DFT results

Zr-doped monoclinic HfO2 (P21/c) with 25% of cation sites substituted, cell and ions relaxed to zero stress, single Hf24Zr8O64 SQS cell | r²SCAN (remark: not checked against measurements) | mean optical permittivity 4.63
product complex of the gas-phase reaction Ru(dmpd)2 + Si(NH2)4 → Ru(NHSi(NH2)3)(dmpd) + Hdmpd, singlet; second reactant: a molecular model of an amino group; surface modeled: silicon nitride; Hdmpd: 2,4-dimethyl-1,3-pentadiene, dmpd: 2,4-dimethylpentadienyl | PW6B95-D3(BJ)//ωB97X-D3(BJ) (remark: not checked against measurements) | enthalpy at 298 K relative to the separated reactants 65.0 kJ/mol
bare, unpassivated (110) NiAl, F atom (bonded to 2 Al of the surface) of reacted CF2 (split into CF (on Al and Ni) and F (on Al)), adsorbate coverage of 1.08 per nm² | r²SCAN ΔSCF on r²SCAN+rVV10 geometries (remark: its lab check passed, but had no case like this; other products may be lower) | core-level F 1s binding energy (from the Fermi level, calibrated to one measured line) 684.82 eV
CH3CHC(O)CHCCC* dissociation to CH2CHC(O)CHCCC* + H* at the (211) surface of iridium | harmonic transition-state theory on r²SCAN+rVV10//rev-vdW-DF2 (remark: the same calculation in rev-vdW-DF2 missed its lab check on barriers) | log10 of the forward rate constant in s⁻¹ (200 °C) 9.1 | log10 of the forward rate constant in s⁻¹ (300 °C) 9.7 | log10 of the forward rate constant in s⁻¹ (400 °C) 10.1 | log10 of the backward rate constant in s⁻¹ (300 °C, per site at unit coverages) 3.2